Compound	Symmetry	experimental value	Theory	E_form [eV atom⁻¹]
Sr3CaTe4	Cmmm	-	r2SCAN+rVV10	-2.00
Ba2YbNbO6	Fm-3m	-	r2SCAN	-3.30
LiNb13O33	C2/m	-	r2SCAN	-2.86
BiPr2N	P4/nmm	-	r2SCAN+rVV10	-1.39
La3AuO6	P2/m	-	r2SCAN	-2.92
La2Si2O7	P21/c	-	r2SCAN	-3.43
GdLaO3	Pnma	-	r2SCAN	-3.67
FeCr2O4	Cmcm	FeCr2O4 (cubic, Fd-3m): formation enthalpy = -1454 kJ/mol	r2SCAN+U	-2.05
Ba3AgSbO6	R-3c	-	r2SCAN	-2.28
GaCdAgTe3	Cm	-	r2SCAN+rVV10	-0.35
As2Se5	Fdd2	-	r2SCAN+rVV10	-0.04
MgF2	Pa-3	MgF2 (sellaite, P42/mnm): formation enthalpy = -1124.2 kJ/mol (298.15 K)	r2SCAN	-3.78
Ba2YFeO6	Fm-3m	-	r2SCAN+U	-2.71
SnPb3Te4	Pmn21	-	r2SCAN+rVV10	-0.28
NaH4PO8S	P21	-	r2SCAN+rVV10	-1.65
InScS2	R3m	-	r2SCAN	-1.49
tetragonal LiNH2	-	formation enthalpy = -179.5 kJ/mol, or -0.4651 eV/atom (single crystal, 298 K)	r2SCAN	-0.56
Cu3Se2O6Cl2	C2/m	-	r2SCAN+rVV10	-0.82
SrLiN	P42/mmc	-	r2SCAN	-0.61
CrNaK2F6	Fm-3m	-	r2SCAN+U	-3.15
WBaO4	P21/m	WBaO4 (I41/a): formation enthalpy = -402 kcal/mol (298 K)	r2SCAN	-2.79
Zn2MgS3	Cmc21	-	r2SCAN	-1.20
PdAgBa3O6	R-3c	-	r2SCAN	-1.86
V6Cu11O26	P-1	-	r2SCAN	-1.62